Simulation summary

formula & space group & system & functional & remark & result \\
\hline
GeNbSe & P4/nmm & - & r2SCAN & - & shear modulus G 32 GPa; Young's modulus (Y) 79 GPa \\
ilmenite iron(II) titanate & - & - & r2SCAN & - & magnetic moment 0.80 μB per atom \\
ordered BeGe$_{0.5}$Si$_{0.5}$N$_2$ & Pmn2$_1$ & - & r2SCAN & - & highest principal lattice thermal conductivity (LTC) at 300 K from an r2SCAN phonon BTE calculation 93.03 W m-1 K-1 \\
AgTe2 & P-3m1 & wavelength: 1240, thickness: 10 & r²SCAN, for the best-conducting or the mean polarisation & above a zero of ε1 at 6.92 eV that is too damped to count & energy of the first plasmon for the polarisation of highest conductivity or averaged over polarisations 15.73 eV \\